Simulation summary

We ran ωB97M-V/SMD//B3LYP-D4 with no outer waters on aqueous [Ge(C4H3O5)(OH)3]²⁻ (trigonal bipyramidal, singlet, ligand bound by 1 alcohol O and 1 carboxyl O; ligand, in any protonation state: L-malate) and found that its Wiberg bond index (WBI) of the Ge–O(alcohol) bond to the ligand is 0.67, its ligand carboxyl O–Ge Wiberg bond order is 0.38, its smallest Ge–O(hydroxide) Wiberg bond index (WBI) is 0.65 and its highest Wiberg bond index (WBI) between Ge and a hydroxide ligand is 0.72.